clean (110) facet of In0.5Ga0.5As, etch step COF2(g) → COF (on 1 As) + F (on 1 In) (COF2 breaking its C-F bond), simulation cell of 1.46 nm² by r2SCAN+rVV10 (remark: the alloy is an ordered stand-in; the saddle covers only a later part of the step) => F-C distance at the transition state (a bond that the reaction breaks) 1.69 Å